harmonic transition-state theory on optB88-vdW//rev-vdW-DF2 run on surface reaction SiH3N(CH3)2* → SiH2N(CH3)2* + H* on the (110) face of CsCl-type RuSi with mixed Ru–Si termination and 4.1 preadsorbed N(CH3)2 per nm², in-plane cell area 0.97 nm² (remark: the same calculation in rev-vdW-DF2 missed its lab check on clean surfaces' barriers; the surface itself rearranges; the layer rearranges into a higher form than its reference, and a lower one may exist; a pose with a barely broken bond is lower; an adsorbed state may be short-lived; an earlier saddle may be higher; may be too fast, as any rise to the separated fragments isn't counted) finished: lg(k_fwd/s⁻¹) at 200 °C = 13.0, lg(k_fwd/s⁻¹) at 300 °C = 13.1, lg(k_fwd/s⁻¹) at 400 °C = 13.1
harmonic transition-state theory on optB88-vdW//rev-vdW-DF2 run on decomposition of surface-bound cyclo[CH(SiCl2)CHCHCHCH] to surface cyclopentadienyl and surface SiCl2 on Mo5Si3(110) terminated by Si (remark: the same calculation in rev-vdW-DF2 missed its lab check on barriers) finished: lg(k_fwd/s⁻¹) at 200 °C = 3.8, lg(k_fwd/s⁻¹) at 300 °C = 5.5, lg(k_fwd/s⁻¹) at 400 °C = 6.7, log₁₀(k_−1/s⁻¹), reverse step, per site with θ = 1 for each reacting adsorbate, T = 300 °C = 7.4